With GGA-PBEsol, we obtain for a neutral aluminum vacancy in a sheet of aluminum antimonide (36-site supercell) a thickness excluding van der Waals radii of 6.183 Å, a mean outward relaxation of the nearest neighbours around the defect of -0.185 Å and a maximum displacement of a host atom from its unrelaxed position of 0.273 Å.
Calculations on a neutral arsenic-on-phosphorus antisite (site 3 of 5) in a sheet of Ge5SiAsP5 (36-site supercell) with GGA-PBE yield a thickness excluding van der Waals radii of 5.019 Å, a mean outward relaxation of the nearest neighbours around the defect of 0.022 Å and a maximum displacement of a host atom from its unrelaxed position of 0.041 Å.
Calculations on a neutral germanium vacancy in a sheet of SnGeC2 (32-site supercell) with GGA-PBEsol yield a thickness excluding van der Waals radii of 0.000 Å, a mean outward relaxation of the nearest neighbours around the defect of 0.011 Å and a maximum displacement of a host atom from its unrelaxed position of 0.285 Å.
With GGA-PBEsol, we obtain for an iron substitutional on molybdenum in a sheet of TaMoS4 (16.7% Fe-doped) (remark: doubtful) a thickness excluding van der Waals radii of 3.132 Å, an average of the 6 shortest interatomic distances from the doping site of 2.293 Å and a change in the in-plane area per atom of -0.938 %.
Calculations on a neutral Se vacancy (site 2 of 4) in a sheet of GeSb2Se4 (28-atom cell) with rev-vdW-DF2 yield a thickness excluding van der Waals radii of 10.48 Å, a mean outward relaxation of the nearest neighbours around the defect of -0.107 Å and a maximum displacement of a host atom from its unrelaxed position of 0.152 Å.
With GGA-PBE, we obtain for a neutral antimony vacancy (3-fold site) in a sheet of antimony selenide (30-site supercell) a thickness excluding van der Waals radii of 6.007 Å, a mean outward relaxation of the nearest neighbours around the defect of 0.226 Å and a maximum displacement of a host atom from its unrelaxed position of 0.342 Å.
Calculations on a neutral gallium vacancy (next to 1 Al, 2 S and 1 Se) in a sheet of AlGa5Se3S3 (36-site supercell) with GGA-PBEsol yield a thickness excluding van der Waals radii of 3.698 Å, a mean outward relaxation of the nearest neighbours around the defect of -0.413 Å and a maximum displacement of a host atom from its unrelaxed position of 1.016 Å.
With r²SCAN, we obtain for a neutral Ge-on-Te antisite (next to 3 Bi and 3 Ge) in a sheet of ScGeBiTe4 (28-atom cell) a thickness excluding van der Waals radii of 10.67 Å, a mean outward relaxation of the nearest neighbours around the defect of -0.235 Å and a maximum displacement of a host atom from its unrelaxed position of 0.343 Å.
With GGA-PBEsol, we obtain for a neutral selenium vacancy in a sheet of niobium diselenide (36-site supercell) a thickness excluding van der Waals radii of 3.683 Å, a mean outward relaxation of the nearest neighbours around the defect of 0.416 Å and a maximum displacement of a host atom from its unrelaxed position of 0.447 Å.
Calculations on Sb substituting for P in a sheet of P (under +0.8% of biaxial strain in its plane, 6.25% Sb) with GGA-PBE yield a thickness excluding van der Waals radii of 2.602 Å, an average of the 3 shortest interatomic distances from the doping site of 2.567 Å and a change in the in-plane area per atom of 0.000 %.
Calculations on a neutral gallium-on-selenium antisite in a sheet of gallium selenide (36-site supercell) with r²SCAN yield a thickness excluding van der Waals radii of 4.835 Å, a mean outward relaxation of the nearest neighbours around the defect of 0.152 Å and a maximum displacement of a host atom from its unrelaxed position of 0.181 Å.
Calculations on a tin substitutional on antimony (next to 6 Te) in a sheet of GeSb2SeTe3 (12.5% Sn-doped) with DFT-LDA yield a thickness excluding van der Waals radii of 10.61 Å, an average of the 6 shortest interatomic distances from the doping site of 3.052 Å and a change in the in-plane area per atom of -0.359 %.